At the r2SCAN+rVV10 level, SbAsO3 in Pnma, No. 62 (non-spin-polarized) shows an E_f of -1.29 eV/atom. According to r2SCAN+rVV10, Li3AlF6 in Fm-3m has a V/N of 10.0 Å³ per atom. At the r²SCAN level, Cs2ZnSnSe4 in I-42m, No. 121 shows a K0 of 22 GPa. At the PBEsol level, Zr6CoSn2 in P-62m, No. 189 shows a thermal pressure coefficient at 300 K (PBEsol) of 3.00 MPa/K. At the r²SCAN level, NaCrSnS4 in Pm, No. 6 shows a DOS effective mass of electrons mde of 0.76 m₀, a minimum directional electron effective mass of 0.41 m₀, an electron effective mass in the heaviest direction of 1.99 m₀, an energy separation to the next conduction band at the CBM of 0.95 eV, a m*_DOS,h of 2.55 m₀ and a smallest principal effective mass of holes of 0.42 m₀. At the r²SCAN level, CsAlH4 in I41/amd, No. 141 shows a D_calc of 2.39 g cm⁻³, a decomposition energy (negative if stable) of -20 meV/atom and a cohesive energy of the solid of 2.57 eV/atom. According to r2SCAN+rVV10, KBr3 in Pbcn, No. 60 has a V/N of 34.2 Å³ per atom. According to HSE06, Be2C in Fm-3m, No. 225 has a computed bandgap energy of 1.92 eV. According to r²SCAN, Rb9Tl7V8O28 in P3m1, No. 156 has a DOS effective mass of electrons mde of 5.83 m₀, a minimum directional electron effective mass of 1.70 m₀, an energy separation to the next conduction band at the CBM of 0.00 eV, a m*_DOS,h of 1.00 m₀, a smallest principal effective mass of holes of 0.80 m₀ and a mh* along the heaviest direction of 1.87 m₀. At the r²SCAN level, Dy5S6 in C2/m, No. 12 shows an E_f of -2.38 eV/atom. At the r²SCAN level, Hf2TaO2N3 in Cmcm, No. 63 shows a D_calc of 9.43 g cm⁻³ and a cohesive energy of the solid of 7.50 eV/atom. According to r²SCAN, YAg2ScF12 in P-1, No. 2 has a V/N of 14.3 Å³ per atom.